DFT results

wurtzite GaN (space group P63mc), Be on Ga's site next to Be on Ga's site, charge -1, Cs symmetry, local vibrational mode: the 2nd highest of 9 by r²SCAN (remark: may lie within the host's longitudinal optical band) → fraction of the mode's kinetic energy on the defect Be atom that is closer to its nearest N 0.44, normalized kinetic energy distribution (KED) weight in the mode for a neighboring N atom 1.71 Å away from the defect's Be 0.11, normalized kinetic energy distribution (KED) weight in the mode for a neighboring N atom 1.72 Å away from the defect's Be 0.11, normalized kinetic energy distribution (KED) weight in the mode for a neighboring N atom 1.70 Å away from the defect's Be 0.06, vibration angle from the c-axis for the defect Be atom that is closer to its nearest N neighbor 90 degrees
amorphous In-Ga oxide (In:Ga = 3:1), O atom (bonded to 2 In and 1 Ga; 2.51 Å from the defect) at interstitial H (charge -1; as H on metal; nearest metals In at 2.0 Å, In at 2.1 Å, In at 2.1 Å, In at 2.4 Å and In at 4.0 Å) by HSE06 on r2SCAN geometries (remark: such values missed their lab check; a learned potential made the glass; usually not the lowest form at this charge) → NQCC C_Q for ¹⁷O 6.23 MHz
AlN (aluminium nitride), interstitial As (Asᵢ), charge q = 0, spin moment 1 μB, n_def = 1×10²⁰ cm⁻³, orientationally averaged by r2SCAN + T-matrix and Boltzmann transport (remark: this method missed its lab check; leaves out scattering by the defect's spin or reorientation) → lattice thermal conductivity at 300 K with defect scattering from force-constant changes only (defect mass neglected) 135 W/mK
Ti atom inserted into amorphous Si₃N₄, charge: 0, configurational average over supercells by r²SCAN (remark: a learned potential made the glass; the guest binds to a flaw of the glass in some cells) → Bader charge of titanium (Ti) at the beginning of the diffusion hop 1.66 e, total magnetic moment in the initial state of migration 0.5 μ_B, nearest-neighbor distance of Ti in the initial state of migration 1.96 Å, network deformation energy of the glass in the initial configuration of the diffusion hop 6.33 eV
amorphous SiO₂ surface model (OH coverage = 4.1 nm⁻²), band of the Si-O stretch of OH bonded to Si (mixed with the motion of the slab's own bonds; one mode per cell) at the reacting site after the step O-H* + (O)2Hf(C5H5)(NMe2)* → (O)3Hf(C5H5)* + HNMe2 (earlier: HfCp(NMe2)3 binds at O-H and loses NMe2 as HNMe2, then the grafted group loses NMe2 as HNMe2 to another O-H), A_cell = 1.5 nm² by r2SCAN+rVV10 (remark: not checked against measurements; one small patch, and a learned potential made the glass; the product may have lower forms) → IR intensity per cell with the field normal to the surface 0.3 km/mol
the reaction Ru(chd)(CO)3* → Ru(chd)(CO)2* + CO* on Al-terminated RuAl(100) precovered with 4.3 C2H5 per nm², 1.61 nm² cell, chd: 1,3-cyclohexadiene by rev-vdW-DF2 (remark: the saddle has no imaginary mode on a rigid slab; DFT didn't follow the whole path) → TS Ru···C distance (bond cleavage) 2.85 Å, net QTAIM charge on the adsorbate in the transition state -2.60 e, zero-point energy contribution to the forward activation barrier -0.06 eV
Si-alloyed polar Pca2₁ Hf₀.₂₅Zr₀.₇₅O₂ with Si on 6.25% of cation sites, zero external stress, random alloy modelled by one Zr₂₃Hf₇Si₂O₆₄ SQS by LDA (remark: not checked against measurements; a more distorted form of the stress-free polar phase is lower) → ⟨ε∞⟩ 5.31
bare (0001)-oriented β-Si₃N₄ surface, surface N atom (bonded to H and 2 Si; 0.3 Å below the adsorbate-free surface's top heavy atom; one of 2 alike) beside reacted SiH3(NiPr2) (split into C6H14NSi (on N and Si), H (on Si) and 2 × H (on N)), surface concentration Γ = 0.67 nm⁻² by r2SCAN on r2SCAN+rVV10 geometries (remark: the surface is metastable, as it has a lower form; other products may be lower) → ground-state q_Bader(N) -1.95 e, final-state partial charge on N from Bader analysis, including the charge of the core hole -1.57 e, highest minus lowest initial-state N 1s core-level shift (CLS) among like atoms 0.17 eV
the gas-phase dissociation Pt(OH)(Me-amd) → Pt(Me-amd) + OH, Me-amd: N,N'-dimethylacetamidinato by ωB97M-V//ωB97X-D3(BJ) (remark: not checked against measurements) → bond dissociation energy at 0 K 4.10 eV
TiSi₂ (titanium disilicide) (space group P6₂22), C40-type, [10-10] tensile loading, transverse and shear stresses relaxed by r²SCAN → dilatation at 1% applied strain in tension 0.8 %, dilatation at 2.5% applied strain in tension 1.9 %, dilatation at 5% applied strain in tension 3.9 %, dilatation at 7.5% applied strain in tension 5.8 %, dilatation at 10% applied strain in tension 7.6 %, dilatation at 12.5% applied strain in tension 9.4 %
4H-SiC (P63mc) doped with titanium to 3.0×10²¹ cm⁻³ (6.25% of the carbon sites), neutral dopants periodically arranged on quasi-cubic sites (4 Si neighbors, Cs symmetry), undoped lattice constants from r2SCAN, SOC omitted by LAK on r2SCAN geometries (remark: not checked against measurements; the structure may be peculiar to so small a cell) → calculated mean energy of the third-lowest impurity band in the gap (above the valence band edge) 2.37 eV, calculated bottom of the third-lowest impurity band in the gap (above the valence band edge) 1.95 eV, calculated top of the third-lowest impurity band in the gap (above the valence band edge) 2.74 eV, filling of the third-lowest impurity band in the gap 100 %, share on Ti of the third-lowest impurity band in the gap 56 %, share on Ti's neighbors of the third-lowest impurity band in the gap 20 %
initially bare α-Al2O3(0001), after replacing 10.2 O per nm² by S, A = 1.37 nm² per surface cell by r2SCAN+rVV10 (remark: a rebuilt layer, which a real surface needn't reach; from a provisional projection) → initial mean ICOHP of intact Al–O backbonds, surface Al later bonded to 1 added S -4.69 eV, avg. ICOHP (Al–O back bonds, intact), after modification, surface Al bound to 1 added S -4.97 eV
reactant adduct in the vapor-phase protolysis step Hf(NH₂)₃F + NH₃ → Hf(NH₂)₄ + HF, in the singlet electronic state by ωB97X-D3(BJ) → relative entropy at 298 K and 1 bar (vs. separated reactants) -134.5 J/(mol K), overall charge on the first reactant's atoms by Hirshfeld (stockholder) partitioning -0.25 e
HfZrO₄ (hafnium zirconate) (space group P-1), Zr-site Fe (Fe(Zr)), chemically ordered alloy by DD-RSH-CAM (remark: less sure for a partly filled d or f shell; this method missed its lab check) → acceptor ionization energy (0/-) 1.55 eV, charge-state transition level (0/-) under the CBM 4.98 eV, charge-state transition level (-/2-) referenced to the VBM 4.54 eV, charge-state transition level (-/2-) under the CBM 1.99 eV
reaction NiCp(NO)* → Ni(cyclo[CCHCHCHCH])(NO)* + H* on Ni/Si-terminated NiSi(111) precovered with 2.6 N(CH3)2 per nm², lateral cell area: 1.16 nm² by r2SCAN+rVV10//rev-vdW-DF2 (remark: the same calculation in rev-vdW-DF2 missed its lab check on clean surfaces' barriers; the layer rearranges into a higher form than its reference, and a lower one may exist; an adsorbed state may be short-lived; a lower path may have been missed) → forward barrier Ea,fwd, referenced to the adsorbed reactant 1.63 eV
lone Co adatom on 1.5% biaxially compressed Al(111) by r2SCAN+rVV10 (remark: this method missed its lab check on metal adatoms; the adatom is metastable, as it's lower once it enters or rearranges the surface; functionals disagree on its spin) → adsorption energy referenced to the isolated gas-phase atom (negative if bound) -3.148 eV
reaction Ru(hfac)2(CO)2* → Ru(hfac)2(CO)* + CO* on Ru(0001) precovered with 5.0 H per nm², 1.59 nm² cell, hfac: hexafluoroacetylacetonate by optB88-vdW//rev-vdW-DF2 (remark: the same calculation in rev-vdW-DF2 missed its lab check on clean surfaces' barriers; the search may have missed a lower arrangement of the layer) → forward barrier Ea,fwd, referenced to the adsorbed reactant 0.27 eV, TS energy shift, covered minus clean surface, gas-referenced 0.14 eV
shorted capacitor of polar (Pca21) Hf0.5Zr0.5O2 (001) on Ti-ended TiN(111) and under Nb-ended NbN(111), 8 cation planes thick, ordered alloy, rock-salt TiN and rock-salt NbN strained to fit the film, abrupt single-domain model, polarization counted from cubic fluorite, polarized away from the top interface, planes counted from the interface that the polarization points away from by r2SCAN+rVV10 (remark: not checked against measurements; an electrode reconstructed; the film became distorted at an interface) → N(EF) in cation plane 7 0.055 per eV per cation, N(EF) in cation plane 8 0.30 per eV per cation
amorphous In-Zn oxide (In:Zn = 5:1), H atom (neighbours Zn at 1.89 Å (which has 4 O), In at 1.94 Å (5 O), In at 2.06 Å (6 O), In at 2.26 Å (5 O); nearest O at 2.43 and 2.45 Å) at an O vacancy holding one H (charge +1; as H on metal; the missing O was bonded to 3 In and 1 Zn; nearest metals In at 1.8 Å, In at 2.0 Å, Zn at 2.2 Å, In at 2.4 Å and In at 3.4 Å) by HSE06 on r2SCAN geometries (remark: such values missed their lab check, which had only other elements; a learned potential made the glass; includes a lasting rearrangement of the glass; the sign means little, as η is near 1) → C_Q(²H) -0.014 MHz, η (EFG) 0.93
C-type yttrium sesquioxide, Hf–Ge complex (Hf(Y)–Ge(Y)), ground-state structure at each charge state q by HSE06 (remark: not checked against measurements) → lowest diagonal component of the elastic dipole tensor in its principal axes, for charge state -2 and a Fermi level at the valence band edge (positive if it swells the crystal) -1.8 eV, intermediate principal value of the elastic dipole tensor (positive = expansive) for charge state -2, Fermi level at the VBM 7.5 eV, P_max(q = -2, EF = E_VBM), largest eigenvalue of the elastic dipole tensor (positive = expansion) 8.7 eV
Si2Cl6 adsorbed on Si-terminated Mo3Si(110) precovered with 5.2 I per nm², 1.35 nm² cell by optB88-vdW//rev-vdW-DF2 (remark: the same calculation in rev-vdW-DF2 missed its lab check on clean surfaces) → adsorption energy (negative values indicate binding) -0.82 eV
Si₀.₅Ge₀.₅(100)-2×1 with 1 ML of Cl (one on every dimer atom), Hf atom (in C8H24HfN4; bonded to 4 N, and to Cl of the surface) of reacted Hf(NMe2)4 (turned into C8H24ClHfN4 (with Cl from the slab, on Si)), surface concentration Γ = 0.82 nm⁻² by r2SCAN+rVV10 (remark: one random arrangement of the alloy; other products may be lower) → min. Hf-N bond distance 1.99 Å, d_max(Hf–N) 2.54 Å, distance from adsorbate Hf to the bonded surface Cl atom 2.53 Å, height above the topmost non-hydrogen atom of the adsorbate-free surface 1.9 Å
reaction Co(Me-amd)2* → Co(Me-amd)* + Me-amd* on Si-terminated CoSi2(111) precovered with 8.1 Cl per nm², 1.49 nm² cell, Me-amd: N,N'-dimethylacetamidinate by optB88-vdW//rev-vdW-DF2 (remark: the same calculation in rev-vdW-DF2 missed its lab check on clean surfaces' barriers; the surface itself rearranges; includes a transfer of charge that depends on the cell, and is probably overstated; the layer rearranges into a higher form than its reference, and a lower one may exist; only an estimate, as no saddle converged) → forward barrier Ea,fwd, referenced to the adsorbed reactant 2.99 eV
H-terminated Ge(100)-(2×1) with one H per dimer atom, reaction Ge-H* + SiH(NMe2)3 → Ge-SiH(NMe2)2* + HNMe2 (ligand exchange on a hydrogen-ended surface), lateral cell area of 1.28 nm² by rev-vdW-DF2//r2SCAN+rVV10 (remark: not checked against measurements) → E_ads of the unreacted molecule (negative = bound) -0.51 eV, net reaction energy including product desorption, from separated reactants to separated products -0.08 eV, energy of the adsorbed products relative to the separated reactants, before desorption 0.02 eV